Computed values

wurtzite AlN in P6_3mc, #186, bismuth incorporated on the aluminum sublattice, defect charge +2, conc. 1E20 cm-3, w/o free-carrier scattering, directional avg. | r2SCAN + T-matrix and Boltzmann transport (remark: this method missed its lab check on dopants that give free carriers) | lattice thermal conductivity at 300 K (with only the defect's mass change) 118 W/(m K)
4H-SiC in P63mc, Nb on C's site, 4H polytype, quasi-cubic (k) C site, charge +1, Nb relaxed off the site, no free-carrier scattering, 1e20 defects/cm³, averaged over directions | PBEsol (partly with r2SCAN force constants) + T-matrix and Boltzmann transport (remark: the same calculation in r2SCAN missed its lab check on dopants that give free carriers; the defect's scattering is probably a little low; from a small supercell, whose images affect the defect strongly) | lattice thermal conductivity at 300 K (with only the defect's force-constant change) 191 W/(m K)
ZnInGaO4 in R3m, Sb on Ga's site, ordered model, neutral, 1e20 defects/cm³, averaged over directions | HSE06 (partly with r2SCAN force constants) + T-matrix and Boltzmann transport (remark: the same calculation in r2SCAN missed its lab check; the real, disordered material conducts heat much less well) | lattice thermal conductivity at 300 K (with only the defect's mass change) 24.4 W/(m K) | lattice thermal conductivity at 300 K (with only the defect's force-constant change) 17.1 W/(m K)
periclase (MgO), boron incorporated on the magnesium sublattice, q = +1, B relaxed off-site, no electron–phonon scattering | HSE06 (partly with r2SCAN force constants) + T-matrix and Boltzmann transport (remark: the same calculation in r2SCAN missed its lab check on dopants that give free carriers; the defect's scattering is probably a little low) | lattice thermal conductivity at 300 K (1e17 defects/cm³) 54.8 W/(m K) | lattice thermal conductivity at 300 K (1e18 defects/cm³) 54.6 W/(m K) | lattice thermal conductivity at 300 K (1e19 defects/cm³) 52.7 W/(m K) | lattice thermal conductivity at 300 K (1e20 defects/cm³) 41.1 W/(m K) | lattice thermal conductivity at 300 K (1e21 defects/cm³) 21.4 W/(m K)